Simulation summary

amorphous Sb56Te44 was studied in r2SCAN+rVV10 (remark: a learned potential made the glass), where its density equals 5.98 g/cm³.
Within HSE06, a Te_Si center in melt-quenched amorphous Si36.36N18.18O45.45 (mean over sites) (remark: this method missed its lab check in oxides; a learned potential made the glass; HSE06 spreads holes too much in silica) is found to have a vertical level above valence band (charge +2 to +1) of 1.59 eV, a vertical level below conduction band (charge +2 to +1) of 3.92 eV, a vertical level above valence band (charge -1 to 0) of 2.14 eV and a vertical level below conduction band (charge -1 to 0) of 3.31 eV.